Calculated properties

TM gives tetragonal ordered Hf0.5Zr0.5Ga [I4_1md, no. 109] a N(E) within ~0.2 eV of E_F of 0.492 states/eV per atom. DFT (PBEsol) gives the (100) surface of BeZn4S5 [I-4m2] (5.6 Å film) an electron affinity of 3.98 eV.